Simulation summary

monoclinic Ag2 Cd1 S3 Se1 Sn1 [Cm] was studied in r²SCAN with spin–orbit coupling (remark: The undoped crystal's own electrons and holes change the coefficient by 10 μV/K or more up to 10¹⁸ per cm³ at 600 K and up to 10¹⁹ at 900 K, and the second set's often at heavier doping and lower temperature too. Those values, of which some even have their sign reversed, hang on the gap, and on giving electrons and holes the same relaxation time. r2SCAN usually makes a gap too narrow. HSE06 gives these bands a gap of 1.14 eV), where its undoped Seebeck coefficient at room temperature in the density-of-states scattering model equals -852 μV K⁻¹, its undoped Seebeck coefficient at 600 K in the density-of-states scattering model equals -410 μV K⁻¹ and its undoped Seebeck coefficient at 900 K in the density-of-states scattering model equals -259 μV K⁻¹.